DFT results

- the reaction RhCp(CO)2* → Rh(cyclo[CCHCHCHCH])(CO)2* + H* on Al/Rh-terminated RhAl(110): RPBE//rev-vdW-DF2 forward activation barrier from the adsorbed reactant 1.03 eV, ETS relative to the gas-phase reactant -0.02 eV